crystal; case; theory; remark; energy relative to the polar form [meV per 10-atom cell]
a CuInP2S6-type monolayer of CuInP2S6; at +2% biaxial strain, in a form with the mobile ion in the middle plane, moved towards the phosphorus, on the polar form's lattice; DFT-PBEsol; not checked against measurements; 264.03